Computed values

aluminum antimonide (AlSb) / r²SCAN+rVV10 / net magnetization 0.00 μB/atom
Cr$_5$Ge$_3$C [P6$_3$/mcm] / r2SCAN / E$_f$ 0.04 eV/atom
lithium indium diselenide (LiInSe$_2$) [Pna2$_1$] / r²SCAN+rVV10 / volume 25.9 Å3/atom
elpasolite Cs$_2$KEuF$_6$ (110) / r²SCAN+rVV10 / ionization energy 5.64 eV
triclinic SbSiTe4 [P-1, no. 2], spin-restricted / r²SCAN+rVV10 / E$_f$ -0.10 eV/atom
CaLa$_3$Mg$_5$ intermetallic [R$\bar{3}$] / r2SCAN / D$_{calc}$ 3.49 g/cm3 / decomposition energy (negative if stable) 29 meV/atom / atomization energy per atom 2.59 eV/atom / DOS at E$_F$ 0.99 per eV per atom
Ga2PdZnTe5 [P3m1] / r²SCAN+rVV10 / volume 28.0 Å3/atom
barium nickel iridium oxide BaNi$_3$Ir$_2$O$_{12}$ [P$\bar{3}$], (01$\bar{1}$2) face / r2SCAN / γ$_{surf}$ 0.90 J m-2